ωB97M-V//ωB97X-D3(BJ) run on gas-phase protolysis Pt(CH3)CpF2 + HF → PtCpF3 + CH4 finished: κ_Eck at 100 °C for the highest-lying TS = 1, κ_Eck at 200 °C for the highest-lying TS = 1, κ_Eck at 300 °C for the highest-lying TS = 1, κ_Eck at 400 °C for the highest-lying TS = 1
ωB97M-V//ωB97X-D3(BJ) run on the gas-phase oxidative addition Ir(acac)(cod) + N2H4 → Ir(acac)(NH2)2(cod), acac: acetylacetonate, cod: 1,5-cyclooctadiene (remark: spin-contaminated) finished: κ_Eck at 100 °C for the highest-lying TS = 1.5, κ_Eck at 200 °C for the highest-lying TS = 1.3, κ_Eck at 300 °C for the highest-lying TS = 1.2, κ_Eck at 400 °C for the highest-lying TS = 1.1
ωB97M-V//ωB97X-D3(BJ) run on the gas-phase protolysis Ir(acac)(CO)2 + PH3 → Ir(PH2)(CO)2 + Hacac, Hacac: acetylacetone (enol), acac: acetylacetonate finished: κ_Eck at 100 °C for the highest-lying TS = 1, κ_Eck at 200 °C for the highest-lying TS = 1, κ_Eck at 300 °C for the highest-lying TS = 1, κ_Eck at 400 °C for the highest-lying TS = 1
ωB97M-V//ωB97X-D3(BJ) run on gas-phase proton-transfer reaction GeHI3 + HI → GeI4 + H2 finished: κ_Eck at 100 °C for the highest-lying TS = 2.4, κ_Eck at 200 °C for the highest-lying TS = 1.7, κ_Eck at 300 °C for the highest-lying TS = 1.4, κ_Eck at 400 °C for the highest-lying TS = 1.3
ωB97M-V//ωB97X-D3(BJ) run on the gas-phase ligand exchange Mo(N(CH3)2)4 + SiH2I2 → Mo(N(CH3)2)3I + SiH2IN(CH3)2 finished: κ_Eck at 100 °C for the highest-lying TS = 1, κ_Eck at 200 °C for the highest-lying TS = 1, κ_Eck at 300 °C for the highest-lying TS = 1, κ_Eck at 400 °C for the highest-lying TS = 1
ωB97M-V//ωB97X-D3(BJ) run on the gas-phase protolysis SiHF2CH3 + HF → SiHF3 + CH4 finished: κ_Eck at 100 °C for the highest-lying TS = 1.9, κ_Eck at 200 °C for the highest-lying TS = 1.5, κ_Eck at 300 °C for the highest-lying TS = 1.3, κ_Eck at 400 °C for the highest-lying TS = 1.2
ωB97M-V//ωB97X-D3(BJ) run on gas-phase proton-transfer reaction TiI4 + CH3SH → Ti(CH3S)I3 + HI finished: κ_Eck at 100 °C for the highest-lying TS = 1.1, κ_Eck at 200 °C for the highest-lying TS = 1, κ_Eck at 300 °C for the highest-lying TS = 1, κ_Eck at 400 °C for the highest-lying TS = 1
ωB97M-V//ωB97X-D3(BJ) run on gas-phase reaction of NbI5 with HN(CH3)2 to form Nb(N(CH3)2)I4 by proton transfer and HI elimination finished: κ_Eck at 100 °C for the highest-lying TS = 1.5, κ_Eck at 200 °C for the highest-lying TS = 1.3, κ_Eck at 300 °C for the highest-lying TS = 1.2, κ_Eck at 400 °C for the highest-lying TS = 1.2
ωB97M-V//ωB97X-D3(BJ) run on the gas-phase ligand exchange B(CH3)3 + SiCl(CH3)3 → BCl(CH3)2 + Si(CH3)4 finished: κ_Eck at 100 °C for the highest-lying TS = 1, κ_Eck at 200 °C for the highest-lying TS = 1, κ_Eck at 300 °C for the highest-lying TS = 1, κ_Eck at 400 °C for the highest-lying TS = 1
ωB97M-V//ωB97X-D3(BJ) run on gas-phase proton-transfer reaction Nb(CH3)3Cl2 + HI → Nb(CH3)3ClI + HCl finished: κ_Eck at 100 °C for the highest-lying TS = 1.1, κ_Eck at 200 °C for the highest-lying TS = 1.1, κ_Eck at 300 °C for the highest-lying TS = 1, κ_Eck at 400 °C for the highest-lying TS = 1
ωB97M-V//ωB97X-D3(BJ) run on gas-phase formation of InH3 and SiH3CH3 from InH2(CH3) and SiH4 via ligand exchange finished: κ_Eck at 100 °C for the highest-lying TS = 1.2, κ_Eck at 200 °C for the highest-lying TS = 1.1, κ_Eck at 300 °C for the highest-lying TS = 1.1, κ_Eck at 400 °C for the highest-lying TS = 1
ωB97M-V//ωB97X-D3(BJ) run on homogeneous gas reaction in which Rh(CH2CHCH2)(CO)2 oxidatively adds N2H4 to afford Rh(CH2CHCH2)(NH2)2(CO)2 (remark: spin-contaminated) finished: κ_Eck at 100 °C for the highest-lying TS = 1.5, κ_Eck at 200 °C for the highest-lying TS = 1.3, κ_Eck at 300 °C for the highest-lying TS = 1.2, κ_Eck at 400 °C for the highest-lying TS = 1.1